{"compound": "NpCa2RbBr8", "space_group": "P2/m", "system": "237Np Mössbauer spectrum", "method": "r²SCAN", "Np IS vs. NpAl2 [mm/s]": 31}
{"compound": "Cu2NpGe2", "space_group": "I4/mmm", "system": "237Np Mössbauer spectrum", "method": "r²SCAN", "Np IS vs. NpAl2 [mm/s]": 21}
{"compound": "NpUNa2O6", "space_group": "P21/c", "system": "237Np Mössbauer spectrum", "method": "r²SCAN", "Np IS vs. NpAl2 [mm/s]": -37}
{"compound": "Np3ScK4Se8", "space_group": "R-3m", "system": "237Np Mössbauer spectrum", "method": "r²SCAN+rVV10", "Np IS vs. NpAl2 [mm/s]": 23}
{"compound": "NpNaK2O5", "space_group": "Immm", "system": "237Np Mössbauer spectrum", "method": "r²SCAN", "Np IS vs. NpAl2 [mm/s]": -83, "Np Mössbauer quadrupole coupling constant e²qQ [mm/s]": -103.13, "electric field gradient (EFG) Vzz at neptunium nuclei [×10²¹ V/m²]": -52.7, "asymmetry parameter η of the Np EFG tensor": 0.09}
{"compound": "NpCe3Sr3N8", "space_group": "R-3m", "system": "237Np Mössbauer spectrum", "method": "r²SCAN", "Np IS vs. NpAl2 [mm/s]": -51}
{"compound": "NpPb2Tl3Se6", "space_group": "C2/m", "system": "237Np Mössbauer spectrum", "method": "r²SCAN+rVV10", "Np IS vs. NpAl2 [mm/s]": -11}
{"compound": "TaNpTlO6", "space_group": "Imma", "system": "237Np Mössbauer spectrum", "method": "r²SCAN", "Np IS vs. NpAl2 [mm/s]": -63}
{"compound": "NpPb2CsCl8", "space_group": "P-1", "system": "237Np Mössbauer spectrum", "method": "r²SCAN", "Np IS vs. NpAl2 [mm/s]": 30}
{"compound": "PuNp2Tl3Se6", "space_group": "C2/m", "system": "237Np Mössbauer spectrum", "method": "r²SCAN+rVV10", "Np IS vs. NpAl2 [mm/s]": 21}
{"compound": "Sn3Np", "space_group": "Pm-3m", "system": "237Np Mössbauer spectrum", "method": "r²SCAN", "Np IS vs. NpAl2 [mm/s]": 22}
{"compound": "NpRbCsF6", "space_group": "P-31c", "system": "237Np Mössbauer spectrum", "method": "r²SCAN", "Np IS vs. NpAl2 [mm/s]": -6}
{"compound": "Np2PaLi3Te6", "space_group": "C2/m", "system": "237Np Mössbauer spectrum", "method": "r²SCAN+rVV10", "Np IS vs. NpAl2 [mm/s]": 24}
{"compound": "CsMnNpS3", "space_group": "P21/m", "system": "237Np Mössbauer spectrum", "method": "r²SCAN+rVV10", "Np IS vs. NpAl2 [mm/s]": 19}
{"compound": "Cs3KNp2Se6", "space_group": "C2/m", "system": "237Np Mössbauer spectrum", "method": "r²SCAN+rVV10", "Np IS vs. NpAl2 [mm/s]": 1}
{"compound": "Rb2UNpSe6", "space_group": "Fm-3m", "system": "237Np Mössbauer spectrum", "method": "r²SCAN+rVV10", "Np IS vs. NpAl2 [mm/s]": -2, "Np Mössbauer quadrupole coupling constant e²qQ [mm/s]": 0.00}
{"compound": "PuNpS3", "space_group": "Pnma", "system": "237Np Mössbauer spectrum", "method": "r²SCAN", "Np IS vs. NpAl2 [mm/s]": 21}
{"compound": "NpPaNa2Te4", "space_group": "P2/m", "system": "237Np Mössbauer spectrum", "method": "r²SCAN+rVV10", "Np IS vs. NpAl2 [mm/s]": 24}
{"compound": "NpSr2O2N2", "space_group": "I4/mmm", "system": "237Np Mössbauer spectrum", "method": "r²SCAN", "Np IS vs. NpAl2 [mm/s]": -58}
{"compound": "NpSc2K2Se6", "space_group": "C2/m", "system": "237Np Mössbauer spectrum", "method": "r²SCAN+rVV10", "Np IS vs. NpAl2 [mm/s]": -2}
{"compound": "Rb3NpO4", "space_group": "P2/c", "system": "237Np Mössbauer spectrum", "method": "r²SCAN", "Np IS vs. NpAl2 [mm/s]": -31}
{"compound": "Np2CaSrO8", "space_group": "C2/m", "system": "237Np Mössbauer spectrum", "method": "r²SCAN", "Np IS vs. NpAl2 [mm/s]": -51}
{"compound": "Np2BaK2S7", "space_group": "I4/mmm", "system": "237Np Mössbauer spectrum", "method": "r²SCAN+rVV10", "Np IS vs. NpAl2 [mm/s]": -22}
{"compound": "NpSrKO4", "space_group": "I4mm", "system": "237Np Mössbauer spectrum", "method": "r²SCAN", "Np IS vs. NpAl2 [mm/s]": -38}
{"compound": "NpMnLi2S4", "space_group": "P2/m", "system": "237Np Mössbauer spectrum", "method": "r²SCAN", "Np IS vs. NpAl2 [mm/s]": -4}
{"compound": "VNpCa2O6", "space_group": "P21/c", "system": "237Np Mössbauer spectrum", "method": "r²SCAN", "Np IS vs. NpAl2 [mm/s]": -36}
{"compound": "NpIn2LiBr6", "space_group": "P21/c", "system": "237Np Mössbauer spectrum", "method": "r²SCAN", "Np IS vs. NpAl2 [mm/s]": 29}
{"compound": "NpBr4", "space_group": "C2/m", "system": "237Np Mössbauer spectrum", "method": "r²SCAN+rVV10", "Np IS vs. NpAl2 [mm/s]": 1}
{"compound": "NpNiRbSe3", "space_group": "P21/m", "system": "237Np Mössbauer spectrum", "method": "r²SCAN+rVV10", "Np IS vs. NpAl2 [mm/s]": 11}
{"compound": "Na3Ba2NpO6", "space_group": "C2/m", "system": "237Np Mössbauer spectrum", "method": "r²SCAN", "Np IS vs. NpAl2 [mm/s]": -37}
{"compound": "Np2LaTl3Te6", "space_group": "C2/m", "system": "237Np Mössbauer spectrum", "method": "r²SCAN+rVV10", "Np IS vs. NpAl2 [mm/s]": 23}
{"compound": "Np3LiNa3Se8", "space_group": "R-3m", "system": "237Np Mössbauer spectrum", "method": "r²SCAN+rVV10", "Np IS vs. NpAl2 [mm/s]": 0.00}